Calculated properties

amorphous indium-gallium oxide (2:1 In:Ga), O atom (bonded to 2 In and 1 Ga; 3.71 Å from the defect) at an O vacancy holding one H (charge -1; as H on metal; the missing O was bonded to 3 In and 1 Ga; nearest metals In at 1.9 Å, Ga at 2.1 Å, In at 2.1 Å, In at 2.6 Å and In at 3.3 Å) / r²SCAN (remark: not checked against measurements; a learned potential made the glass; the structure isn't a minimum in HSE06; it may ionize in a larger cell; metals trap two of the electrons, and in HSE06 such forms are almost never as stable as charge +1; without the cell's charged background, about 0.2 eV higher per unit of positive charge; with the core hole its sign may differ) / initial-state O 1s binding-energy shift (relative to its element's mean in the defect-free film) -0.40 eV / initial-state O 1s binding-energy shift (relative to the same atom without the defect) 0.19 eV
nickel (Ni) in Fm-3m, freestanding 1.8 nm thick membrane with (111) surface orientation, made, 9-atomic-layer film with current flowing along [1-21] at 300 K / GGA-PBEsol (remark: not checked against measurements) / ballistic conductance per width 35.7 G₀/nm / ballistic conductance per cross-sectional area 1.54 ×10¹⁵ S/m² / ratio to the bulk's ballistic conductance per area 0.810 / ratio to the bulk's conductivity (at the same constant relaxation time) 0.812 / share of the ballistic conductance in the majority spin channel 32 %
In2O3 in the amorphous phase, O atom (bonded to 4 In; 2.91 Å from the defect) at an O vacancy with one H 2.1 Å away (charge -1; as H on metal; the missing O was bonded to 3 In; the metals nearest to the vacant site are In at 1.6 Å, In at 1.8 Å, In at 2.1 Å, In at 3.6 Å and In at 3.8 Å) / r²SCAN (remark: not checked against measurements; a learned potential made the glass; it may ionize in a larger cell; metals trap two of the electrons, and in HSE06 such forms are almost never as stable as charge +1; without the cell's charged background, about 0.2 eV higher per unit of positive charge; with the core hole its sign may differ) / initial-state O 1s binding-energy shift (relative to its element's mean in the defect-free film) 0.10 eV / initial-state O 1s binding-energy shift (relative to the same atom without the defect) 0.03 eV
initially clean Cu(111) surface with N at a coverage of 4.6 × 10¹⁴ cm⁻², recoil ejection of CuN from the surface, outward-normal kick to the whole CuN group incl. shared ligands, 8 Cu-Cu, 1 Cu-N and 3 N-Cu bonds to the surface, Cu 0.27 Å below the highest atom, 0.66 nm² cell, 0 K, single trajectory at 8.228 eV recoil, departing fragment = kicked atoms plus ligands still attached, minus any that broke away / r2SCAN molecular dynamics / greatest force pulling the departing fragment back 4.60 eV/Å / rise of the departing fragment at the greatest force 1.36 Å
amorphous indium-zinc oxide (5:1 In:Zn), O atom (neighbours In at 2.18 Å (which has 6 O), In at 2.18 Å (6 O), In at 2.39 Å (6 O), In at 2.50 Å (6 O)), undefected host, quenched structure no. 2, broadening width 1 eV, energies corrected to reproduce the experimental peak in ZnO / LAK with a full core hole on r2SCAN geometries (remark: not checked against measurements; a learned potential made the glass) / peak cross-section of the O K-edge absorption (1st of 3 peaks) 1.11 Mb / peak cross-section of the O K-edge absorption (2nd of 3 peaks) 0.69 Mb / peak cross-section of the O K-edge absorption (3rd of 3 peaks) 0.70 Mb
a free-standing (101) film of 8 cation layers cut from polar orthorhombic (Pca21) ZrO2, polar axis c, with 1 HCl taken up on each face per 37 Å² cell, faces named by its polarization as cut / r2SCAN on r2SCAN+rVV10 geometries (remark: not checked against measurements; the film left that phase as it relaxed, and what it became depends on the search; the bare film is only metastable) / energy change from the bare film (per HCl taken up, negative if favorable) -2.920 eV
bulk AlSb (F-43m) in which Ge substitutes for 6.25% of the Sb (N_Ge = 1.1×10²¹ cm⁻³), ordered neutral dopants, r2SCAN+rVV10 lattice parameters of the pristine host, spin-orbit coupling neglected / TASK on r2SCAN geometries (remark: not checked against measurements) / band velocity relative to the undoped band's (corrected for the array's band folding, at the Fermi surface) 1 / spectral weight kept by the unfolded band (at the Fermi surface) 93 % / share of the band on Ge (at the Fermi surface) 8.4 % / share of the band on the replaced atom before doping (at the Fermi surface) 5.4 %
gas-phase dissociation Pt(OH)(hfac)⁻ → Pt(hfac)⁻ + OH, hfac: hexafluoroacetylacetonato / ωB97M-V//ωB97X-D3(BJ) (remark: not checked against measurements; a ground state's spin is unsure) / dissociation energy at 0 K 4.03 eV
initially bare Si(111), with adatoms and rest atoms (2×2), after adsorbing 3.9 HCl per nm², reaction HCl(g) → HCl(surface, split or whole), 1.53 nm² cell / rev-vdW-DF2//r2SCAN+rVV10 (remark: r2SCAN+rVV10 missed its lab check on metals; a rebuilt layer, which a real surface needn't reach) / mean reaction energy (from zero up to this coverage) -2.52 eV / mean reaction energy (from 2.0 per nm² up to this coverage) -2.38 eV
clean platinum (111) surface, ordered monolayer of the alcohol C12H26O (R-OH → RO* + ½ H2, R = dodecyl) / rev-vdW-DF2 (remark: not checked against measurements; a small difference, which magnifies errors) / reaction energy per added molecule (on going from 3.75 to 4.28 per nm², negative if favourable) 0.1 eV / reaction energy per added molecule (on going from 4.28 to 5.00 per nm², negative if favourable) -0.5 eV
4H-silicon carbide, B_C–Sc_Si pair, 4H polytype, charge -1, spin 1/2, on the hexagonal site of C and the quasi-cubic site of Si, about Cs symmetry, nucleus: C with 4 Si at 1.86 to 1.90 Å, 2.82 Å from the atom with the most spin, mean of 2 alike / r2SCAN on HSE06 geometries (remark: in a test radical the isotropic part was over 25% off the all-electron value) / isotropic ¹³C hyperfine coupling a 27.7 MHz / axial ¹³C hyperfine coupling b (A∥ = a + 2b) 4.45 MHz
2H-MoS2:Ta (P63/mmc, [Ta] = 5.8×10²⁰ cm⁻³, 3.12% of Mo sites), ordered uncharged dopants in a bulk layered crystal, r2SCAN+rVV10-optimized lattice of the undoped material, spin-orbit effects ignored / LAK on r2SCAN+rVV10 geometries (remark: the same calculation in HSE06 missed its lab check) / optical effective mass (undoped host with as many holes in rigid bands) 0.836 m_e / unscreened plasma energy (undoped host with as many holes in rigid bands) 0.975 eV
germanium (Ge), Ga_Ge–v_Ge pair, at the measured lattice, charge 0, spin 1/2, about Cs symmetry, nucleus: Ge with 4 Ge at 2.45 to 2.46 Å, 4.15 Å from the atom with the most spin, mean of 2 alike / HSE06 (remark: sensitive to the k-mesh; rough, as it's sensitive to the k-mesh; the isotropic part lacks core polarization) / principal ⁷³Ge hyperfine value (smallest in size) -11.5 MHz / principal ⁷³Ge hyperfine value (middle in size) -11.9 MHz / principal ⁷³Ge hyperfine value (largest in size) -17.7 MHz
F-43m AlAs host with cadmium incorporated at 1.56% of the aluminum lattice positions (3.4×10²⁰ cm⁻³), non-SOC calculation, ordered array of neutral impurities, host at its undoped r2SCAN lattice constants / TASK on r2SCAN geometries (remark: not checked against measurements; its carriers are neither clearly free nor bound) / band velocity relative to the undoped band's (corrected for the array's band folding, valence band, at the level that one hole per dopant would reach) 0.80 / spectral weight kept by the unfolded band (valence band, at the level that one hole per dopant would reach) 61 % / share of the band on Cd (valence band, at the level that one hole per dopant would reach) 6.4 % / share of the band on the replaced atom before doping (valence band, at the level that one hole per dopant would reach) 0.2 %
indium(III) phosphide (InP) in F-43m, Ga_P at the In core of the 90° Shockley partial dislocation, Burgers vector 1/6⟨112⟩, line along ⟨110⟩, glide plane (111), core structure: glide set, with the double-period reconstruction, one defect per 16.7 Å of line / HSE06 on r2SCAN geometries (remark: the same calculation in r2SCAN missed its lab check in Si; includes the potential of a charged line, which depends on the cell) / binding energy to the dislocation (positive if they attract, Fermi level 0.82 eV above the valence band) 1.95 eV / binding energy to the dislocation (positive if they attract, Fermi level 1.35 eV above the valence band) 1.05 eV
non-crystalline HfO2 carrying 6.7 OH per nm² of surface, N atom (in C9H17N2Zr; bonded to 2 C and Zr, and to Hf of the surface) of the adsorbed product of the step O-H* + ZrCp(NMe2)3 → O-Zr(C5H5)(NMe2)2* + HNMe2, surface coverage 0.84 nm⁻² / r2SCAN ΔSCF on r2SCAN+rVV10 geometries (remark: not checked against measurements; one small patch, and a learned potential made the glass; the product may have lower forms) / core-level N 1s binding-energy shift (relative to N bonded to 2 C and Zr in gaseous ZrCp(NMe2)3, a mean over 3 such atoms) -0.50 eV / initial-state part of the N 1s shift (relative to N bonded to 2 C and Zr in gaseous ZrCp(NMe2)3, a mean over 3 such atoms) 0.35 eV / final-state (screening) part of the N 1s shift (relative to N bonded to 2 C and Zr in gaseous ZrCp(NMe2)3, a mean over 3 such atoms) -0.85 eV
a-In-Ga-Zn-O (In:Ga:Zn = 5:1:3) containing an H_i defect, 168-atom model no. 5 / HISS + transition-state theory with r2SCAN prefactors (remark: a learned potential made the glass; the activation energy is too high, to judge by measurements) / log10 of the defect's diffusivity in cm²/s (charge +1, at 100 °C) -22.5 / log10 of the defect's diffusivity in cm²/s (charge +1, at 200 °C) -17.7
beta-silicon nitride, Rh_Si, charge -1, spin 1, about C1 symmetry, nucleus: Si with 4 N at 1.66 to 1.76 Å, 2.91 Å from the atom with the most spin / DD-PBE0 on HSE06 geometries / net spin on the atom (in its Voronoi cell) 0.017 electrons
hydroxylated α-Al2O3(0001), with 15.3 bridging OH per nm², Al atom (bonded to 3 O, and to O of the surface) of intact adsorbed Al(OiPr)3, coverage 0.73 per nm² / HSE06 ΔSCF on r2SCAN+rVV10 geometries (remark: not checked against measurements) / core-level Al 2p3/2 binding-energy shift (relative to Al bonded to 3 O in gaseous Al(OiPr)3) -1.71 eV
2nd intermediate of Al-P scission in AlP wet etching (etchant HCl, water solvent, cluster model AlCl2(H2O)-PH2), 3 further explicit waters, etchant at 1 mol/L, its parts already together, a path on which the metal first binds the new group; at this point: with the bond whole and a new group other than water on the metal / ωB97M-V/SMD//B3LYP-D4 / Al-P Wiberg bond order (bond to the leaving group) 0.48 / intrinsic atomic orbital charge on the central Al 0.97 e / intrinsic atomic orbital charge on the leaving P 0.24 e
bare W(110) surface, C atom (in C4H10AlO; bonded to 3 H and Al) of the adsorbed product of the step AlMe2(OiPr) → AlMe(OiPr)* + Me*, surface coverage 0.88 nm⁻² / r2SCAN ΔSCF on r2SCAN+rVV10 geometries (remark: not checked against measurements; the product may have lower forms; a charge-transfer final state, so the main line may lie higher) / core-level C 1s binding-energy shift (relative to C bonded to 3 H and Al in gaseous AlMe2(OiPr), after adding the adsorbate-free surface's work function) -1.11 eV / final-state (screening) part of the C 1s shift (relative to C bonded to 3 H and Al in gaseous AlMe2(OiPr), after adding the adsorbate-free surface's work function) -2.04 eV
the gas-phase ligand exchange MoHCp(CO)3 + SiH3N(CH3)2 → Mo(N(CH3)2)Cp(CO)3 + SiH4 / r2SCAN-D4//ωB97X-D3(BJ) (remark: not checked against measurements; part of the path wasn't followed, so the barrier may be higher) / activation enthalpy at 298 K (from separated reactants, singlet path) 222.3 kJ/mol
reaction Co(acac)2* → Co(CH3C(O)CHC(CH2)O)(acac)* + H* on Co/Si-terminated CoSi(100) precovered with 1.9 acac per nm², 1.56 nm² cell, acac: acetylacetonate / optB88-vdW//rev-vdW-DF2 (remark: the same calculation in rev-vdW-DF2 missed its lab check on clean surfaces' barriers; it binds differently on the clean surface) / energy of the transition state less that on the clean surface, both relative to the gas 2.17 eV
gaseous Bi2(Et)4 in the saturated vapor over solid Bi2(Et)4, P21/c phase, molecular solid, 2 formula units in each primitive cell / PBE0-D4//rev-vdW-DF2 (remark: the same calculation in rev-vdW-DF2 missed its lab check on differences between like compounds; melting and decomposition are ignored; this method overstates metal-organics' vapor pressures, on average over tenfold) / mole fraction (at the temperature where the vapor pressure is 1 Torr) 1
non-crystalline SiO2 bearing 4.1 fluorine atoms per nm², etch step (*O)2SiF2 + HCl(g) → (*O)SiClF2 + *OH (HCl breaking the Si-O back bond; once the site has reacted with 1 HF), Si center, neighbors before reaction F (1.56 Å), F (1.57 Å), O (1.60 Å) and O (1.60 Å), scission of the 1.60 Å bond, 1.45 nm² cell / r2SCAN+rVV10 (remark: one patch of a glass that a learned potential made; one site of one small amorphous model; the surface is metastable, as it has a lower form; charges from the smooth valence density) / Bader charge of the reacting O atom at the transition state -1.56 e / Bader charge of the reacting Si atom at the transition state 3.24 e / Bader charge of the reacting Cl atom at the transition state -0.66 e / Bader charge of the reacting H atom at the transition state 0.64 e
amorphous SiO2 between TiN(001) electrodes with 1.7 more O per nm², Ti atom (bonded to 6 N at 1.98 to 2.37 Å; bonded to the added N; in the electrode's outer plane) at N on O's site (1.9 Å into the amorphous SiO2 from the electrode's outer plane) in a stack / r2SCAN ΔSCF (remark: atoms' shifts narrowly missed their lab check; one small model of the interface) / core-level Ti 2p3/2 binding energy (from the Fermi level, calibrated to one measured line) 455.35 eV / core-level Ti 2p binding-energy shift (relative to the mean line inside the electrode without the defect) 0.25 eV
clean Ag(100) surface after uptake of 6.0 O atoms/nm², reaction O(g) → O(surface), 1.33 nm² slab cell / RPBE//r2SCAN+rVV10 (remark: r2SCAN+rVV10 missed its lab check) / mean reaction energy (from zero up to this coverage) -3.05 eV
gaseous ClF3, name: chlorine trifluoride / G0W0@ωB97X-D3(BJ)//ωB97X-D3(BJ) (remark: not checked against measurements) / binding energy of occupied level 8 (counted from the highest, with levels of like energy grouped) 20.4 eV / binding energy of occupied level 9 (counted from the highest, with levels of like energy grouped) 28.1 eV / binding energy of occupied level 10 (counted from the highest, with levels of like energy grouped) 37.3 eV / binding energy of occupied level 11 (counted from the highest, with levels of like energy grouped) 40.6 eV
CH3I–TiSi2(131) adsorption system (Strukturbericht C54 substrate, Si/Ti termination, Miller indices in the a < b < c setting) / detailed balance with unit sticking on optB88-vdW//rev-vdW-DF2 (remark: the same calculation in rev-vdW-DF2 missed its lab check on binding energies) / log10 of the desorption rate constant in s⁻¹ (200 °C) 3.8 / log10 of the desorption rate constant in s⁻¹ (300 °C) 5.7 / log10 of the desorption rate constant in s⁻¹ (400 °C) 7.1
CuAu-I ordered InGaAs2 in P-4m2, Si_In–v_In pair, In and Ga in alternate (001) planes (the real alloy is mostly random), charge -1, Cs symmetry, local vibrational mode: the highest of 3 / r²SCAN / share of the mode's kinetic energy (on the defect's Si) 0.83 / share of the mode's kinetic energy (on an As 2.40 Å from the defect's Si) 0.10 / share of the mode's kinetic energy (on an As 2.43 Å from the defect's Si) 0.04 / angle of the motion from the c axis (for the defect's Si) 82 degrees
HZO (HfZrO4) in Pc, Sc_Hf–Sr_Hf pair, polar orthorhombic phase, Hf and Zr in alternate (001) planes, charge 0, spin 1/2, about C1 symmetry, nucleus: O with 1 O at 2.08 Å, 1 Hf at 2.10 Å, 1 Zr at 2.12 Å and 1 Sr at 2.32 Å, with the most spin / r2SCAN on HSE06 geometries (remark: a lower, rearranged state exists) / quadrupole coupling eQVzz/h of ¹⁷O -9.07 MHz / net spin on the atom (in its Voronoi cell) 0.569 electrons
tantalum mononitride (TaN) in P-62m, migration of the rhenium interstitial / RPBE on r2SCAN geometries (remark: not checked against measurements) / migration barrier (along [001]) 2.31 eV / migration barrier (in all three dimensions) 2.88 eV